Calculated properties

r²SCAN+rVV10 gives monoclinic CsK2In3Cl6 (cesium potassium indium chloride) (C2/m) a size of the K NMR quadrupolar coupling CQ of 1.64 MHz and a K NQR frequency ν_NQR (highest line) of 0.829 MHz.
r²SCAN gives tetragonal Ba2In4Sn3Ge (barium indium tin germanide) (P-4m2) a size of the Ge NMR quadrupolar coupling CQ of 48.6 MHz and a Ge NQR frequency ν_NQR (highest line) of 8.11 MHz.
r²SCAN gives hexagonal intermetallic Zr3PtCu2Al3 (P-62m) a size of the Cu NMR quadrupolar coupling CQ of 14.4 MHz, a Cu NQR frequency ν_NQR (highest line) of 7.22 MHz, an electric field gradient (EFG) Vzz at aluminum nuclei of -0.62 ×10²¹ V/m², an EFG asymmetry parameter η at the Al site of 0.90, a size of the Al NMR quadrupolar coupling CQ of 2.19 MHz and an Al NQR frequency ν_NQR (highest line) of 0.589 MHz.
r²SCAN+rVV10 gives orthorhombic RbLuCdTe3 (rubidium lutetium cadmium telluride) (Cmcm) a size of the Lu NMR quadrupolar coupling CQ of 883 MHz, a Lu NQR frequency ν_NQR (highest line) of 189 MHz, an electric field gradient (EFG) Vzz at cadmium nuclei of -4.77 ×10²¹ V/m² and an EFG asymmetry parameter η at the Cd site of 0.62.
r²SCAN+U predicts that monoclinic CrRbP2O7 (P2_1/c) has a size of the Cr NMR quadrupolar coupling CQ of 1.44 MHz and a Cr NQR frequency ν_NQR (highest line) of 0.757 MHz.
r²SCAN+rVV10 predicts that orthorhombic RbMnAlTe3 (rubidium manganese aluminum telluride) (Cmcm) has a size of the Mn NMR quadrupolar coupling CQ of 29.7 MHz, a Mn NQR frequency ν_NQR (highest line) of 8.90 MHz, an electric field gradient (EFG) Vzz at aluminum nuclei of -1.65 ×10²¹ V/m², an EFG asymmetry parameter η at the Al site of 0.75, a size of the Al NMR quadrupolar coupling CQ of 5.87 MHz and an Al NQR frequency ν_NQR (highest line) of 1.62 MHz.
r²SCAN predicts that CaNiIn4 (Cmcm) has a size of the Ni NMR quadrupolar coupling CQ of 4.69 MHz and a Ni NQR frequency ν_NQR (highest line) of 2.40 MHz.
r²SCAN+U predicts that AlVWO6 (P-31c) has a size of the V NMR quadrupolar coupling CQ of 9.76 MHz, a V NQR frequency ν_NQR (highest line) of 2.09 MHz, an electric field gradient (EFG) Vzz at tungsten nuclei of 13.9 ×10²¹ V/m², an EFG asymmetry parameter η at the W site of 0.00, an electric field gradient (EFG) Vzz at oxygen nuclei of 3.29 ×10²¹ V/m² and an EFG asymmetry parameter η at the O site of 0.77.